Simulation summary

In experiments on Zn(OH)2 (P212121), the formation enthalpy is -641.9 kJ/mol (single crystal, 298 K). With r2SCAN+rVV10, we obtain for Zn(OH)2 in P212121 a formation energy per atom of -1.30 eV per atom.

Calculations on MnFeGa in Pnma with DFT-r2SCAN yield a formation energy per atom of -0.16 eV per atom.

With DFT-r2SCAN, we obtain for pyroxene-type GaBiO₃ a formation energy per atom of -1.69 eV per atom.

Calculations on YSrF₅ in C2/c with DFT-r2SCAN yield a formation energy per atom of -4.39 eV per atom.

With DFT-r2SCAN, we obtain for Nb₄B₃C₂ in Cmcm a formation energy per atom of -0.76 eV per atom.

With DFT-r2SCAN, we obtain for PdSr₂O₃ in Immm a formation energy per atom of -2.29 eV per atom.

With DFT-r2SCAN, we obtain for D019 Ni₃Zr a formation energy per atom of -0.44 eV per atom.

Calculations on Hf3SnO8 in P1 with DFT-r2SCAN yield a formation energy per atom of -3.29 eV per atom.

Calculations on PtRh₃ in I4/mmm with DFT-r2SCAN yield a formation energy per atom of -0.02 eV per atom.

Calculations on MnTbSi₂ in Cmcm with DFT-r2SCAN yield a formation energy per atom of -0.66 eV per atom.

Calculations on Ga₂GeTe in I4̄2d with DFT-r2SCAN yield a formation energy per atom of -0.24 eV per atom.

With DFT-r2SCAN, we obtain for Pt₃Ca₂O₈ in R3̄m a formation energy per atom of -1.54 eV per atom.

Calculations on Sc₃SbTe₂ in Immm with r2SCAN+rVV10 yield a formation energy per atom of -1.27 eV per atom.

With DFT-r2SCAN, we obtain for Fe₄YSi₂ in Pnnm (no spin) a formation energy per atom of -0.10 eV per atom.

When VB (Cmcm) is measured, the formation enthalpy is -138.49 kJ/mol (298 K). Calculations on VB in Pnma with r2SCAN+rVV10 yield a formation energy per atom of -0.93 eV per atom.

With DFT-r2SCAN, we obtain for GaSc₃N in Pm3̄m a formation energy per atom of -1.29 eV per atom.

With DFT-r2SCAN, we obtain for ZnBeGe₂As₄ in I4̄2m a formation energy per atom of -0.22 eV per atom.

With DFT-r2SCAN, we obtain for AlRh₅Mg₂B₂ in P4/mbm a formation energy per atom of -0.76 eV per atom.

With DFT-r2SCAN, we obtain for BiGa₈As₇ in F4̄3m a formation energy per atom of -0.36 eV per atom.

With DFT-r2SCAN, we obtain for CuBa₂O₃ in Immm a formation energy per atom of -2.19 eV per atom.

With DFT-r2SCAN, we obtain for Fe₆ZrGe₆ in P6/mmm a formation energy per atom of -0.21 eV per atom.

Calculations on Mn2Fe3Al4 in P-3m1 with DFT-r2SCAN yield a formation energy per atom of -0.23 eV per atom.

With DFT-r2SCAN, we obtain for Sc5HfN6 in C2/m a formation energy per atom of -2.20 eV per atom.

With DFT-r2SCAN, we obtain for In₇Pt₃ in Im3̄m a formation energy per atom of -0.54 eV per atom.

With DFT-r2SCAN, we obtain for ZnNi₄La₂Ge₃ in P4̄m2 a formation energy per atom of -0.64 eV per atom.

With DFT-r2SCAN, we obtain for Os₂La₅O₁₂ in C2/m a formation energy per atom of -2.88 eV per atom.

Calculations on Rb₂SiAs₂ in Ibam with DFT-r2SCAN yield a formation energy per atom of -0.58 eV per atom.

With DFT-r2SCAN, we obtain for CuGdAs₂ in P4/nmm a formation energy per atom of -0.92 eV per atom.

Calculations on ZnNi₃Si₂ in P1 with DFT-r2SCAN yield a formation energy per atom of -0.43 eV per atom.

With DFT-r2SCAN, we obtain for NiTaO4 in I41md a formation energy per atom of -2.19 eV per atom.

With DFT-r2SCAN, we obtain for Nb₄O₅ in Cmmm a formation energy per atom of -2.39 eV per atom.

Calculations on ε1-Cu₃Ge with r2SCAN+rVV10 yield a formation energy per atom of 0.00 eV per atom.